r2SCAN gives lithium vanadium tungsten nitride (Li2V3WN6) (space group C2/m, no. 12) a total magnetic moment per atom of 0.06 μB per atom. r2SCAN+rVV10 gives YbPSe4 (space group P-1, no. 2) a total magnetic moment per atom of 0.00 μB per atom. r2SCAN+rVV10 gives Cs2MnPu2Se6 (space group C2/m) a total magnetic moment per atom of 1.18 μB per atom. r2SCAN gives CeRh6Si4 (space group P-6m2) a total magnetic moment per atom of 0.00 μB per atom. r2SCAN+U+rVV10 gives RbLiCoBr4 (space group P21/m) a total magnetic moment per atom of 0.00 μB per atom. r2SCAN predicts that rubidium lithium barium fluoride (Rb2Li2BaF7) (space group I4/mmm, no. 139) has a total magnetic moment per atom of 0.08 μB per atom. r2SCAN gives the Sc-Cr-Pd compound ScCrPd14 (space group P4/mmm, no. 123) a total magnetic moment per atom of 0.00 μB per atom. r2SCAN+U+rVV10 gives potassium manganese chloride (K2Mn3Cl8) (space group R-3m, no. 166) a total magnetic moment per atom of 1.15 μB per atom.